Simulation summary

formula, space group, system, functional, result
CdMg3Te4, #215, "Pb_Cd defect, an ordered alloy", r2SCAN+rVV10, Bader charge of the Pb atom (defect charge +2) 0.70 e; Bader charge of the Pb atom (defect charge +1) 0.71 e; Bader charge of the Pb atom (defect charge 0) 0.73 e
rutile F2Mg, #136, Pb_Mg defect, DFT (r2SCAN), Bader charge of the Pb atom (defect charge +2) 2.56 e; Bader charge of the Pb atom (defect charge +1) 2.05 e; Bader charge of the Pb atom (defect charge 0) 1.62 e; Bader charge of the Pb atom (defect charge -1) 0.98 e